formula; case; theory; remark; free energy of the pre-reaction complex with respect to the isolated reactants at 25 °C [kJ mol⁻¹]; ΔG_TS1 vs. isolated reactants (Si–O bond making plus 2 H transfers, T = 25 °C) [kJ mol⁻¹]; relative free energy ΔG of the adduct IM1 at 25 °C (separated reactants taken as zero) [kJ mol⁻¹]; Gibbs free energy of TS2 (Si–O bond formation and 2 H transfers) relative to the separated reactants at 25 °C [kJ mol⁻¹]; relative Gibbs energy of the adduct INT2 (25 °C, separated reactants as zero) [kJ mol⁻¹]; relative Gibbs energy of TS3 (Si-O scission, 25 °C, separated reactants = 0) [kJ mol⁻¹]
aqueous cleavage of the Si-O bond of Si-OH at a corner of the cage Si4O6, whose other corners bear H (a cluster model of SiO2) by OH⁻; 3 further explicit waters, etchant at 1 mol/L, associative path; r2SCAN-D4/SMD//B3LYP-D4; this method missed its lab check; -36.8; 22.6; -26.4; 12.3; -9.0; -6.1